Simulation summary

Q: What does PBEsol on rescaled r²SCAN geometries give for cleavage through a sheet of Y on Al sites in the (111) plane of Al [Fm-3m] (3.63 Y per nm² or 1 per 4 primitive cells of the plane, neutral cell, cut between atomic planes 2.30 Å apart) (remark: not checked against measurements)?
A: The relaxed work of separation W_sep (both surfaces combined) is 1.866 J/m².